Crystal & Symmetry & System & Method & Remark & Result \\
\hline
cuprite (Cu$_2$O) & - & substitutional Pb on the Cu site & HSE06 & - & ZPL position for hole capture by a center of charge 0 1.35 eV; Franck–Condon shift for hole capture at charge 0 0.14 eV; mean phonon energy E$_{ph}$ for capture of a hole by the 0 charge state 50 meV; classical barrier for nonradiative hole capture in charge state 0 2.68 eV; PL band maximum ħω_max for radiative capture of a VBM hole in charge state 0 1.21 eV; luminescence band width at room temperature for capture of a hole by the defect with charge 0 0.23 eV \\
Ga$_7$AlAs$_8$ & F$\bar{4}$3m, #216 & substitutional Nb on the Al site, alloy with ordered site occupancies & r2SCAN with HSE06 band edges & - & zero-phonon line for electron capture in charge state +1 1.13 eV; Franck–Condon shift for electron capture at charge +1 0.10 eV; photoluminescence linewidth at room temperature for recombination of a conduction-band electron with the defect in charge state +1 0.17 eV \\
InAl$_3$P$_4$ & P$\bar{4}$3m, #215 & substitutional Nb on the In site, alloy with ordered site occupancies & HSE06 & - & zero-phonon line for electron capture in charge state +1 1.48 eV; Franck–Condon shift for electron capture at charge +1 0.18 eV; mean energy of the phonons coupled to electron capture by a center of charge +1 44 meV; Huang–Rhys factor S (lower bound, electron capture, q = +1) 4.0; classical energy barrier to non-radiative electron capture by the defect in charge state +1 2.40 eV; emission maximum assuming radiative electron capture by a center of charge +1 1.30 eV \\
InAlP2 & P-4m2 & Nb on In's site & r2SCAN with HSE06 band edges & - & zero-phonon line for electron capture in charge state +1 1.32 eV; Franck–Condon shift for electron capture at charge +1 0.14 eV; mean energy of the phonons coupled to electron capture by a center of charge +1 36 meV; Huang–Rhys factor S (lower bound, electron capture, q = +1) 4.0; classical energy barrier to non-radiative electron capture by the defect in charge state +1 2.46 eV; photoluminescence linewidth at room temperature for recombination of a conduction-band electron with the defect in charge state +1 0.22 eV \\
ferroelectric LiTaO$_3$ & R3c, #161 & substitutional Cu on the Ta site & r2SCAN with HSE06 band edges & this method missed its lab check on levels & ZPL position for hole capture by a center of charge -3 2.74 eV; Franck–Condon shift for hole capture at charge -3 0.82 eV; mean phonon energy E$_{ph}$ for capture of a hole by the -3 charge state 76 meV; Huang–Rhys factor S (lower bound, hole capture, q = -3) 10.8; classical barrier for nonradiative hole capture in charge state -3 1.12 eV; luminescence band width at room temperature for capture of a hole by the defect with charge -3 0.62 eV \\
MgAl$_2$O$_4$ spinel & Fd$\bar{3}$m, #227 & substitutional Ba on the Al site & HSE06 & a lower state may be missing; not checked against measurements & zero-phonon line for electron capture in charge state 0 5.59 eV; Franck–Condon shift for electron capture at charge 0 1.13 eV; mean energy of the phonons coupled to electron capture by a center of charge 0 73 meV; Huang–Rhys factor S (lower bound, electron capture, q = 0) 15.5; classical energy barrier to non-radiative electron capture by the defect in charge state 0 4.41 eV; emission maximum assuming radiative electron capture by a center of charge 0 4.46 eV \\
Ga3AlP4 & P-43m & Fe on Al's site, an ordered alloy & r2SCAN with HSE06 band edges & this method missed its lab check on levels & zero-phonon line for electron capture in charge state 0 1.21 eV; Franck–Condon shift for electron capture at charge 0 0.11 eV; photoluminescence linewidth at room temperature for recombination of a conduction-band electron with the defect in charge state 0 0.18 eV \\
HfZrO$_4$ & Cmmm, #65 & substitutional Re on the Hf site & HSE06 & - & zero-phonon line for electron capture in charge state +1 2.84 eV; Franck–Condon shift for electron capture at charge +1 0.99 eV; mean energy of the phonons coupled to electron capture by a center of charge +1 82 meV; Huang–Rhys factor S (lower bound, electron capture, q = +1) 12.1; classical energy barrier to non-radiative electron capture by the defect in charge state +1 0.87 eV; emission maximum assuming radiative electron capture by a center of charge +1 1.85 eV \\